{"formula": "(2×2)-O/Ru(0001) (0.25 ML, hcp hollow)", "case": "C atom (bonded to 3 H and Al) of intact adsorbed AlMe3, at a coverage of 0.99/nm²", "xc": "PBEsol ΔSCF on r²SCAN+rVV10 geometries", "remark": "its lab check passed, but had no case like this; partly dissociated, with a bond stretched by over 18%; at best metastable, as a reacted form is lower", "C 1s binding energy (referenced to the Fermi level, calibrated to one measured line) [eV]": 283.44}
{"formula": "InGaZnO4 in the amorphous phase", "case": "Zn atom (bonded to 5 O; 3.88 Å from the defect) at interstitial H (charge -1; as H on metal; nearest metals Zn at 1.6 Å, Zn at 1.8 Å, In at 2.7 Å, In at 2.7 Å and Zn at 3.2 Å)", "xc": "r²SCAN", "remark": "not checked against measurements; a learned potential made the glass; usually not the lowest form at this charge; includes a lasting rearrangement of the glass; without the cell's charged background, about 0.2 eV higher per unit of positive charge; with the core hole its sign may differ", "Zn 1s BE shift (initial state only) vs. mean Zn BE of the defect-free film [eV]": -0.22, "ΔEB(Zn 1s, initial state) with respect to the same site in the defect-free cell [eV]": -0.06}
{"formula": "quartz (SiO2)", "sg": "P3221", "case": "C-for-Si substitution complexed with an Al-for-Si substitution, q = -1", "xc": "r²SCAN", "remark": "such values missed their lab check", "ΔEB(O 1s) w.r.t. perfect bulk (initial-state approx., 1 atom, 2.8 Å from defect center) [eV]": -2.05, "ΔEB(Si 2p) w.r.t. perfect bulk (initial-state approx., 1 atom, 3.2 Å from defect center) [eV]": -0.53, "ΔEB(O 1s) w.r.t. perfect bulk (initial-state approx., 1 atom, 3.3 Å from defect center) [eV]": -1.00, "Si 2p binding energy shift from the defect-free crystal in the initial-state approximation, for one atom 3.5 Å from the defect centre (lower value of 2 site types at this distance) [eV]": -1.34, "initial-state Si 2p core-level binding energy shift relative to the pristine crystal for an atom 3.5 Å from the defect center (higher value of 2 inequivalent site types at that distance) [eV]": -0.47, "Si 2p binding energy shift from the defect-free crystal in the initial-state approximation, for one atom 3.8 Å from the defect centre (lower value of 2 site types at this distance) [eV]": -1.23}
{"formula": "Hf-substituted rutile TiO2 (1 Hf_Ti per 8-f.u. cell)", "case": "single-domain (110)-oriented film, pseudomorphic on RuO2, Cm symmetry, axes of the ideal rutile cell with a ≤ b, at 0 K and constant strain", "xc": "r²SCAN+rVV10 with PBEsol's Born charges and ε∞", "remark": "this method missed its lab check; functionals disagree on how polar it is; for one orientation of the dopants; seems to include a switch that may be irreversible; the cell is polar, so this may be a frozen ferroelectric's response; its symmetry isn't settled; r2SCAN+rVV10 missed a lab check of how strain shifts anatase's soft mode; undoped rutile TiO2 comes out much too soft", "induced OOP polarization at 1 MV/cm (dielectrically softer sense) [μC/cm²]": 31.59, "out-of-plane energy storage density at 1 MV/cm (softer polarity) [J/cm³]": 7.65}